Computed values

When the reaction Ge(hfac)4* + 4 H* (on O) → Ge vacancy holding 4 H + Ge(hfac)4(g) at a top Ge atom (originally bonded to 5 O) on bare rutile-phase GeO$_2$(110) slab (1.43 nm² cell) is calculated with RPBE//r²SCAN+rVV10 (remark: not checked against measurements; a state may be metastable; crowded by its periodic images; sensitive to the slab's thickness), the desorption energy (E$_{des}$) of the etch product is -1.29 eV.

We ran HSE06 on a chromium substitutional (Cr$_{C}$) in C in #227 (charge 0, spin 1, about Td symmetry) and found that its net unpaired spin on all carbon atoms combined is 0.02 electrons and its net unpaired spin on all chromium atoms combined is 1.98 electrons.

We ran r²SCAN on HSE06 geometries on a tantalum-on-gallium substitution (Ta$_{Ga}$) in GaAs (charge +1, spin 1/2, about D2d symmetry, nucleus: Ga with 4 As at 2.45 Å, 8.02 Å from the atom with the most spin, mean of 8 alike) and found that its net spin within the atom's Voronoi cell is 0.001 electrons.

We ran HSE06 on r²SCAN+rVV10 geometries on layered hexagonal (held flat) AlN with Mg on 12.5% of the cation sites and Zr on 12.5% of the cation sites, with the dopants confined to every second basal plane (stress-free, Al36Mg6Zr6N48 cell) (remark: not checked against measurements) and found that its energy referenced to the wurtzite polymorph is 145.6 meV per formula unit.

We ran HSE06 on r²SCAN geometries on a Ga atom (bonded to 4 O; to 5 O without the defect; 2.81 Å from the defect) at interstitial H (charge -1; as a hydroxyl; nearest metals Zn at 2.5 Å, Ga at 2.5 Å, Zn at 2.6 Å, Ga at 2.7 Å and Zn at 2.8 Å) in amorphous 1:1:2 indium-gallium-zinc oxide (remark: such values missed their lab check; a learned potential made the glass; metals trap two of the electrons, and in HSE06 such forms are almost never as stable as charge +1; includes a lasting rearrangement of the glass) and found that its C_Q (e²qQ/h) of ⁷¹Ga is 20.7 MHz.

We ran rev-vdW-DF2 on an ordered monolayer of the alkene C8H7F9 (Si-H* + R-CH=CH2 → Si-CH2CH2R*, R = 1H,1H,2H,2H-perfluorohexyl) on H-passivated Si(111) surface with one H per top-layer Si (3.13 molecules per nm², 2 per cell) and found that its tail gauche bond count is 0 per cell, its average number of bonds between adsorbate and surface, N$_b$ is 1 per molecule and its mean bond length between adsorbate C and surface Si is 1.92 Å.

We ran HSE06 on a Ga vacancy near the interface of pseudomorphic Al0.25Ga0.75N on GaN(0001) (3.6 Å into the GaN from interface 1, the Ga face, (0001), of GaN against Al0.25Ga0.75N, at a site bonded to 4 N) (remark: one site in one model; this method missed its lab check) and found that its spacing of the (q/q−1) and (q+1/q) charge transition levels, U_eff = ε(q/q−1) − ε(q+1/q), at q = -1 is 0.42 eV and its spacing of the (q/q−1) and (q+1/q) charge transition levels, U_eff = ε(q/q−1) − ε(q+1/q), at q = -2 is 0.40 eV.

When interstitial H near the interface of SiO$_2$ with Al$_{0.25}$Ga$_{0.75}$N of either polarity (3.6 Å into the amorphous SiO2 from interface 1, the metal face, (0001), of Al0.25Ga0.75N against SiO2, bonded to 1 O at charge +1, bonded to 1 Si at charge -1, Fermi level at the VBM of Al0.25Ga0.75N, against H2 molecules) is calculated with r2SCAN (remark: one site in one model; the defect moves or rebonds away from this site; not converged with the cell's size; not checked against measurements), the E$_{form}$(q = 0) is 2.10 eV and the E$_{form}$(q = -1) is 2.96 eV.